Calculated properties

According to DFT (PBEsol), BaIrRhP2 (I-4m2) has a volume of 19.3 Å³/atom.
According to DFT (r2SCAN), ordered Tl₂Cd₀.₅Hg₀.₅SiTe₄ (No. 111) has a mean electron effective mass of 0.19 m_e.
According to LDA (VWN), TiIr₂Ge (No. 225) (with the lattice vectors of FeIr₂Ge) has a density of states within about 0.2 eV of the Fermi level of 1.621 states/eV per atom and a mean Fermi velocity of 2.079 10⁵ m/s.
At the optB86b-vdW level, V₇Ni (No. 139) shows a density of states within about 0.2 eV of the Fermi level of 1.002 states/eV per atom.
At the hybrid DFT (HSE06) level, Hf₃Pt₂PdAl₃ (No. 189) shows a density of states within about 0.2 eV of the Fermi level of 0.192 states/eV per atom.
At the r2SCAN+D3(BJ) level, W₃VSe₈ (No. 187) (+1.6% biaxial strain in (101̄0), no Poisson relaxation) shows a net magnetic moment of 0.08 μB/atom.
According to DFT (PBEsol), NaO₂Br (No. 15) has a bulk modulus of 27 GPa.
At the DFT (r2SCAN) level, C18H8N4O2 (C2/m) (at 4 GPa) shows a hole mass (harmonic mean over directions) of 1.614 m_e.
According to SevenNet-l3i5 (machine-learned potential), Pb₃HgTe₄ (No. 215) has a volume of 45.8 Å³/atom.
According to r2SCAN+rVV10, TiHfZrTaSe₈ (No. 8) (at 1 GPa) has a calculated band gap of 0.00 eV.
According to LAK, Sn₂Ta₂O₇ (No. 12) has a hole mass (harmonic mean over directions) of 0.914 m_e.
At the DFT (PBEsol) level, L21 Co₂FeAl (+2.4% biaxial strain in (110), no Poisson relaxation) shows a mean distance to the nearest neighbour of 2.454 Å, a shortest distance from Al to its first shell of neighbours of 2.457 Å and a longest distance from Al to its first shell of neighbours of 2.492 Å.